Calculated properties

Hf₂TiC₃ (space group P-3m1)
functional: phonons alone in r2SCAN, at 300 K
electronic mean free path ℓ at T = 300 K calculated with r²SCAN: 20.9 nm

MgCdO2 (space group R-3m)
functional: DFT-r2SCAN
shear modulus G: 77 GPa
elastic modulus (E): 198 GPa